Compound	Symmetry	Theory	Remark	Result
Zr2FeNiSb2	R3m	r²SCAN	-	magnetic moment per atom 0.0 μB/atom
Ga15N16P	Im-3m, #229	r2SCANh	-	enthalpy of formation -0.1 eV/atom
CoNi4	R-3m	r²SCAN	-	enthalpy of formation 0.0 eV/atom
Ba2SrUO6	R-3	HSE	or more	smallest principal electron effective mass (HSE06) 50 m_e; HSE06 conduction-band effective mass in the heavy-mass direction 50 m_e
AsO5P	P212121, #19	the study of doping limits (r2SCAN, against HSE06's band edges)	-	E_F − E_V at the p-type doping limit 1.22 eV
N5ScTi4	Immm, #71	r²SCAN	-	bulk elastic modulus 277 GPa
In8N7Sr19	Fm-3m, #225	r2SCAN+rVV10	-	crystal density 4.73 g cm⁻³; ΔE vs. competing phases -12 meV/atom; E_coh per atom 3.40 eV/atom; total DOS at the Fermi energy 0.19 per eV per atom
Al4HgP4Se	R3m, #160	HSE	-	theoretical direct gap E_g^dir 2.29 eV; theoretical energy gap including spin-orbit interaction 1.67 eV